With DFT (PBEsol), we obtain for Fe<sub>2</sub>PtPd (1 1 0) (Pmmm, No. 47) (4.3 Å film) a net magnetic moment μ of 1.74 μ_B/atom.
With WC, we obtain for PtPdCo2 (Pmmm) a net magnetic moment μ of 1.13 μ_B/atom.